Computed values

| compound | space group | system | theory | remark | result |
|---|---|---|---|---|---|
| a regular O atom near the interface of amorphous HfO2 on amorphous In3GaZn2O8 | - | 2.0 Å into the amorphous HfO2 from interface 1, total charge +1, reaction: O-H → H on another O, sought towards the channel's middle | r²SCAN + transition-state theory with a kT/h prefactor | one path at one site in one model; not checked against measurements | base-10 logarithm of the zero-point-corrected forward rate in s⁻¹ at 125 °C -1.4; base-10 logarithm of the zero-point-corrected forward rate in s⁻¹ at 400 °C 4.6 |
| gas-phase reaction Mo(OtBu)5 → Mo(OH)(OtBu)4 + Me2C=CH2 | - | - | ωB97M(2)//PBE0-D3(BJ) | not checked against measurements | molar enthalpy of reaction, Δ_rH_m, at 298 K 57.8 kJ mol⁻¹ |
| the transition state of the gas-phase ligand exchange SiBr4 + AlH3 → SiHBr3 + AlH2Br | - | singlet path, step 1 of 2 | ωB97X-D3(BJ) | - | aluminum–bromine distance for the bond that the reaction forms 2.56 Å; MBO(Al–Br) for the bond formed during the reaction 0.43 |
| amorphous In-Ga-Zn oxide (In:Ga:Zn = 2:1:2) | - | Zn atom (bonded to 4 O; 3.32 Å from the defect) at an O vacancy holding one H (charge +1; as H on metal; the missing O was bonded to 2 In and 2 Zn; nearest metals Zn at 1.8 Å, Zn at 1.9 Å, In at 2.2 Å, In at 2.6 Å and Ga at 3.4 Å) | HSE06 on r²SCAN geometries | such values missed their lab check; a learned potential made the glass | ⁶⁷Zn quadrupole coupling constant (C_Q) 10.9 MHz |
| gas-phase reaction Te(SiH3)Cl → TeCl + SiH3 | - | - | a collision-limit estimate on CCSD(T)//PBE0-D3(BJ) | not checked against measurements; spin-orbit coupling is treated only roughly | upper bound on log10(k∞/s⁻¹) at 200 °C -10.0; upper bound on log10(k∞/s⁻¹) at 300 °C -5.3; upper bound on log10(k∞/s⁻¹) at 400 °C -2.0 |
| otherwise H-passivated Si(001)-2×1 surface | - | reaction Cl* + H* → HCl(g) (recombinative desorption) with one atom from each of two neighbouring top atoms that aren't dimerised (SiH-Cl and SiH-H), 2.36 nm² cell | ωB97M-V//r²SCAN+rVV10 with a CCSD(T) cluster correction | r2SCAN+rVV10 missed its lab check on barriers; a lower path may exist | reaction barrier 2.37 eV; reverse activation energy from the adsorbed products 1.57 eV |
| Ba-doped polar orthorhombic HfO2 (Pca2₁) with Ba on 3.12% of cation sites and charge-compensating vacancies on 1.56% of O sites | - | (111) film at +3% biaxial strain, one quasi-random Hf31BaO63 cell | r²SCAN+rVV10 | - | mass per unit volume 10.015 g/cm3; ω_eff of the polar phonons 263 cm-1 |
| Li adatom on free-standing 1L 1H-WS2 with one top-face S atom exchanged for O | - | at the transition state for passing through | r²SCAN+rVV10 | - | distance of closest approach between Li and S atoms 2.29 Å; sheet deformation energy 3.35 eV |
| gaseous Rh(dmae) | - | name: (2-dimethylaminoethoxo)rhodium | ωB97M-V//ωB97X-D3(BJ) | a ground state's spin is unsure; spin-contaminated | Rh 4d contribution to the hole orbital after ionisation without geometry relaxation 81 %; O 2p contribution to the hole orbital after ionisation without geometry relaxation 5 %; N 2p contribution to the hole orbital after ionisation without geometry relaxation 5 %; Rh 5s contribution to the hole orbital after ionisation without geometry relaxation 4 %; r_rms of the orbital vacated on vertical ionisation 1.3 Å |
| H3PO4-assisted hydrolysis of the Ge–Si bond in the SiGe cluster model GeH2(SiH3)-SiH3 in aqueous solution | - | 3 further explicit waters, etchant at 1 mol/L, direct path with no adduct | ωB97M-V/C-PCM//B3LYP-D4 | this method missed its lab check | Gibbs free energy of the reactant complex relative to the separated reactants at 25 °C 37.0 kJ mol⁻¹; ΔG‡ relative to separated reactants (Ge-O forming, Ge-Si breaking, H transfer, 25 °C) 215.8 kJ mol⁻¹; ΔG of the product complex vs. separated reactants (25 °C) 40.8 kJ mol⁻¹ |
| ceria (CeO2) | Fm-3m | W on Ce's site | HSE06 | - | zero-phonon energy for hole capture at a centre of charge +1 3.05 eV; d_FC (hole capture, initial charge state +1) 0.88 eV; mean phonon energy ħω for hole capture at q = +1 63 meV; lower-bound Huang-Rhys factor for capture of a hole by the defect with charge +1 14.1; crossing-point barrier for nonradiative multiphonon hole capture by the center in charge state +1 1.33 eV; peak photon energy emitted if hole capture by the +1 charge state is radiative 2.17 eV |
| reaction OH* → H* + O* on Si-terminated tetragonal MoSi2(112) precovered with 12.1 O per nm² | - | 1.24 nm² cell | optB88-vdW//rev-vdW-DF2 | the same calculation in rev-vdW-DF2 missed its lab check on clean surfaces' barriers; the surface itself rearranges; the layer rearranges into a higher form than its reference, and a lower one may exist; the layer has a lower arrangement that the search missed; the barrier may be too high, as the path starts above the reactants' lowest state; may include a further rebuilding of the surface | activation energy (E_a) relative to the adsorbed reactant state 2.13 eV; E_TS − E(separately adsorbed products) 1.20 eV |
| (101)-oriented alpha-cristobalite SiO2 with 4.9 Q3 Si-OH surface sites per nm² | - | band of the antisymmetric Mo-Cl stretch of Cl bonded to Mo (one mode per cell) at the reacting site before the step O-MoCl4* + H2O → O-MoCl3(OH)* + HCl (earlier: MoCl5 binds at O-H and loses Cl as HCl), 1.6 nm² cell | GGA-PBEsol | such values missed their lab check in r2SCAN+rVV10; less sure, as it couples to atoms that were held | harmonic vibrational wavenumber ν̃ 434 cm-1 |
| a-InGaZnO4 (6.9 OH/nm²) | - | reaction [C6H5N]H* + Hf(NMe2)4 → [C6H5N]Hf(NMe2)3* + HNMe2 (Hf(NMe2)4 = tetrakis(dimethylamido)hafnium) at a full inhibitor layer of aniline (bound by aniline + OH* → C6H6N* + H2O; 4.3 per nm²), 1.16 nm² cell | HSE06-D3(BJ)//r²SCAN+rVV10 | not checked against measurements; a higher saddle may lie on the way; from a constrained structure, not a true saddle; one patch of a glass that a learned potential made; the slab has a lower form | ΔE_TS (vs. separated reactants) 2.56 eV; activation energy from the adsorbed state 3.42 eV |
| cyclo[CH(SiH)CHCHCHCH] adsorbed on Sc/Si-terminated ScSi(010) (axes c < a < b) | - | - | r²SCAN+rVV10//rev-vdW-DF2 | the same calculation in rev-vdW-DF2 missed its lab check; the program warned about an electronic state | formation energy (gas-phase references: SiH4, CH4, H2) 5.23 eV |
| YAl3N4 | Cm | lanthanum incorporated on the yttrium sublattice (La_Y), an ordered alloy | DD-RSH-CAM | - | photoluminescence linewidth at room temperature for recombination of a conduction-band electron with the defect in charge state +1 0.58 eV |
| CHCCH on the mixed nitrogen/titanium-terminated TiN (100) surface | - | - | optB88-vdW//rev-vdW-DF2 | the same calculation in rev-vdW-DF2 missed its lab check | ΔE_form (ref. CH4(g) and H2(g)) 4.99 eV |
| interstitial O at the asymmetric 22° grain boundary (10 -9 -1 7)/(5 -11 6 7) in hcp Ru | - | site ranked 2 of 136 from the most stable by a learned potential, 0.84 solute atoms per nm² | LAK + Landauer transport | the same calculation in r2SCAN missed its lab check on pure metals' clean boundaries | additional specific resistance due to the solute 0.032 fΩ m²; specific resistance 0.696 fΩ m²; 1 − T̄ for electrons incident from the (10 -9 -1 7) grain (T̄ = mean transmission probability) 52.0 %; 1 − T̄ for electrons incident from the (5 -11 6 7) grain (T̄ = mean transmission probability) 53.1 %; area-normalized Landauer conductance 0.7553 ×10¹⁵ S/m² |
| amorphous phase of In-Ga-Zn-O with 3:1:2 cation stoichiometry | - | O atom (bonded to 3 In and 1 Zn at 1.90 to 2.35 Å), defect-free, quenched sample 3 | LAK on r²SCAN geometries | such values missed their lab check; a learned potential made the glass | C_Q(¹⁷O) 1.82 MHz |
| an adatom of Ni on free-standing monolayer phosphorene | - | - | r²SCAN+rVV10 | - | most stable charge state for E_F at midgap 0.00 e |
| scission of surface-bound CCCCC into surface-bound CCCC and a carbon adatom on the Si termination of NbSi2(10-12) | - | - | r²SCAN+rVV10//rev-vdW-DF2 | not checked against measurements | energy change of the surface reaction, each species adsorbed on its own -0.55 eV |
| one Mo atom coadsorbed with 0.25 monolayer of S on Cu(100) | - | - | transition-state theory on r²SCAN+rVV10 | not checked against measurements; the adatom is metastable, as it's lower once it enters or rearranges the surface; functionals disagree on its spin; the added element's arrangement is assumed | single-path hopping rate in the most favourable direction at 25 °C 0.069 s⁻¹; single-path hopping rate in the most favourable direction at 100 °C 37 s⁻¹; single-path hopping rate in the most favourable direction at 250 °C 48000 s⁻¹; single-path hopping rate in the most favourable direction at 400 °C 2.6e+06 s⁻¹ |
| Pt5GaP | P4/mmm | r2SCAN structure | PBEsol + Boltzmann transport with a constant relaxation time | the same calculation in r2SCAN missed its lab check on Hall coefficients for a constant mean free path; the lattice has imaginary phonons at 295 K in one or more functionals; a component's sign depends on the scattering that is assumed | normal Hall coefficient at 295 K (low field along a, negative for n-type conduction) 8.24 ×10⁻¹⁰ m³/C; normal Hall coefficient at 295 K in a weak magnetic field parallel to c (negative for n-type conduction) 11.5 ×10⁻¹⁰ m³/C; orientation-averaged normal Hall coefficient at 295 K (low field, negative for n-type conduction) 9.33 ×10⁻¹⁰ m³/C |
| gaseous Mo(CO)4(SMe2) | - | name: tetracarbonyl(dimethyl sulfide)molybdenum | ωB97M-V//ωB97X-D3(BJ) | - | C 2p character of the excess-electron orbital in the relaxed anion 41 %; Mo 4d character of the excess-electron orbital in the relaxed anion 24 %; O 2p character of the excess-electron orbital in the relaxed anion 15 %; C 2s character of the excess-electron orbital in the relaxed anion 4 %; Mo 5s character of the excess-electron orbital in the relaxed anion 4 %; portion of the geometry-optimised anion's extra-electron orbital falling outside the shells occupied in the free atoms 9 % |